Computed values

| Crystal | Symmetry | Case | Method | Remark | Average electron effective mass [m_e] |
|---|---|---|---|---|---|
| SrCaTiSnO6 | I-4 | -1.5% biaxial strain in the (100) plane, other dimensions held | PBE | doubtful | 0.77 |
| monoclinic lead tungsten oxide PbWO5 | Pm, No. 6 | - | PBEsol | - | 0.58 |
| orthorhombic hafnium zirconium titanium oxide Hf2ZrTiO8 | C222, No. 21 | +1.2% biaxial strain in the (001) plane | r2SCAN+D3(BJ) | - | 0.99 |
| LaTaO4 | Cmc21 | +3% shear strain between [100] and [010] | PBEsol | - | 1.48 |
| ordered MoSe0.5S1.5 | - | 2D sheet, +1.6% biaxial strain in its plane | GFN1-xTB (tight binding) | - | 0.53 |
| Cd2Bi2S4IBr | Cm | +1.2% biaxial strain in the (001) plane | optB88-vdW | - | 0.33 |
| Y3TaO7 | Cmmm | - | vdW-DF-cx | doubtful | 0.86 |
| tetragonal Ge2AlTaO6 | P4/mmm, No. 123 | - | PBEsol | - | 0.24 |
| hexagonal ordered W0.5Mo0.5Se2 | P-6m2, No. 187 | - | rev-vdW-DF2 | - | 0.53 |
| GeBiSbTe4 | - | 2D sheet | PBEsol | - | 0.09 |
| karrooite (magnesium dititanate) | Cmcm, No. 63 | - | LDA+U | doubtful | 2.22 |
| cubic lead hafnate | Pm-3m, No. 221 | - | PBE | - | 0.27 |